Calculated properties

Crystal	Space group	System	Theory	Remark	Distance between Cu and its nearest neighbor As in the +1 charge state [Å]	Distance of the Cu atom from the lattice site, charge +1 [Å]	Distance between Cu and its nearest neighbor As in the 0 charge state [Å]	Distance of the Cu atom from the lattice site, charge 0 [Å]	Distance between Cu and its nearest neighbor As in the -1 charge state [Å]	Distance of the Cu atom from the lattice site, charge -1 [Å]
cubic Al₈As₇Sb	F4̄3m, #216	copper replacing aluminum, ordered alloy, 16e Wyckoff site, mixed As3Sb1 coordination shell, average bond length 2.49 Å	DD-RSH-CAM	this charge state isn't settled	2.38	0.25	2.40	0.21	2.40	0.16